{"compound": "InGaZnO4 (amorphous, quench rate = 3 K/ps)", "system": "O atom (bonded to 1 Ga and 3 Zn; 2.31 Å from the defect) at an O vacancy (charge +2; the missing O was bonded to 1 In, 1 Ga and 2 Zn; nearest metals Zn at 2.1 Å, Zn at 2.2 Å, Ga at 2.2 Å, In at 2.3 Å and Ga at 2.9 Å)", "method": "LAK on r²SCAN geometries", "remark": "such values missed their lab check; a learned potential made the glass", "¹⁷O quadrupole coupling constant (C_Q) [MHz]": 3.22}